First-principles data

compound & system & method & remark & harmonic normal-mode frequency [1/cm] \\
\hline
α-cristobalite SiO₂(101) with a single-silanol density of 4.9 nm⁻² & band of the torsion of OH bonded to Si (one mode per cell) at the reacting site after the step Mg-O-H* + Hf(NMe2)4 → Mg-O-Hf(NMe2)3* + HNMe2 (earlier: MgCp2 binds at O-H and loses Cp as CpH, then H2O replaces the grafted group's Cp with OH, releasing CpH), 1.6 nm² cell & rev-vdW-DF2 & such values missed their lab check in r2SCAN+rVV10; the product may have lower forms & 934 \\